Computed values

Formula, Symmetry, Theory, Electron mean free path λ (300 K) [nm]
Pt3YP, P4mm, "phonons alone in PBEsol, at 300 K", 5.9
MoReB, Fmmm, "phonons alone in PBEsol, at 300 K", 4.1
AlPt2Li, P4/mmm, "phonons alone in PBEsol, at 300 K", 32.0
Au2Ta, P6/mmm, "phonons alone in PBEsol, at 300 K", 11.6
LiPd2CuH, P4/mmm, "phonons alone in PBEsol, at 300 K", 20.3
Ru2YGe2, I4/mmm, "phonons alone in PBEsol, at 300 K", 6.5
PtPdLi2, P63/mmc, "phonons alone in PBEsol, at 300 K", 27.3
InCdNi3S2, R-3m, "phonons alone in PBEsol, at 300 K", 9.2